Calculated properties

clean TiN(100) surface, reaction Si2Cl6 → SiCl3* + SiCl3*, lateral cell area 1.16 nm², under 10 Pa of gas by transition-state theory on r²SCAN+rVV10 (remark: this method missed its lab check on sticking probabilities; the adsorbed molecule has a nearly broken bond) => Arrhenius activation energy at 250 °C, relative to the adsorbed state 0.58 eV, log10 of the prefactor of the reaction from the adsorbed state in s⁻¹ at 250 °C 12.3
HfO2 (amorphous, bare surface), reaction Ru(tmm)(CO)3 → Ru(tmm)(CO)2* + CO (Ru(tmm)(CO)3 = tricarbonyl(trimethylenemethane)ruthenium), supercell area of 1.19 nm² by ωB97M-V//r²SCAN+rVV10 (remark: r2SCAN+rVV10 missed its lab check on barriers; one patch of a glass that a learned potential made; the adsorbed molecule has a nearly broken bond) => reaction barrier from the adsorbed state 1.30 eV
amorphous SiO2 with 4.1 OH per nm², reaction O-H* + MoO2Cl2 → O-MoO2Cl* + HCl at a full inhibitor layer of phenylphosphonic acid (bound by PhPO3H2 + OH* → PC6H6O3* + H2O; 3.4 per nm²), 1.45 nm² cell by r²SCAN+rVV10 (remark: not checked against measurements; a surface atom is drawn up, over an unknown barrier; one patch of a glass that a learned potential made; the slab has a lower form) => ΔE, separated reactants → adsorbed products 0.57 eV, reaction energy from the separated reactants to the separated products 0.58 eV
bare W(110), reaction HfCp2Cl2 → C10H9Cl2Hf* + H* (by C-H scission; HfCp2Cl2 = dichlorobis(cyclopentadienyl)hafnium) at a full inhibitor layer of butanethiol (bound by BuSH → C4H9S* + ½ H2; 6.1 per nm²), less one molecule per cell,, 1.48 nm² cell, gas at 10 Pa by transition-state theory on optB88-vdW//r²SCAN+rVV10 (remark: not checked against measurements; the inhibitors move aside, over an unknown barrier; the reference layer relaxed to a lower form; with estimated vibrations) => Arrhenius activation energy at 250 °C, relative to the adsorbed state 2.70 eV, log10 of the rate constant from the adsorbed state in s⁻¹ at 250 °C -14.0, log10 of the reverse rate constant in s⁻¹ at 250 °C 6.9, log10 of the reaction probability at 250 °C -24.7